## HfCu2Zn (Fm-3m)
r2SCAN results
K_0: 145 GPa